Computed values

compound & space group & case & method & shortest B-C distance [Å] & distance of B from the nearest ideal Nb site (a vacated one) [Å] \\
\hline
NbC & Fm-3m, #225 & boron trapped by the niobium vacancy, boron with 3 C in its first coordination shell & r2SCAN & 1.62 & 1.06 \\